Calculations on the reaction Ge-Se + HF → Ge-F + H-Se of one molecule with one Ge-Se bond in GeSe with an amorphous structure (at one 2.4 Å bond picked for a low product, with the attacked Ge bonded to 4 Se, and the leaving Se to 2 Ge at an angle of 94° to the bond) with r2SCAN+rVV10 (remark: this method missed its lab check on reaction energies; a learned potential made the glass) yield a reaction energy (from the free gas and the empty glass, negative if favourable) of -0.28 eV.